1. triclinic In17Al6O36B (P1, #1): r2SCAN theoretical energy band gap 1.9 eV
2. CaY5In3 (P63/mcm), (10-11) surface: r2SCAN surface energy per unit area 1.1 J/m2
3. triclinic Ca8Ge7VO24 (P-1, #2): r2SCANh (remark: the magnetic order is undecided) magnetization M 0.0 μB/atom
4. monoclinic Zn2K3O4 (C2/c, #15): r2SCAN modulus of rigidity 18 GPa, Young's modulus of elasticity 47 GPa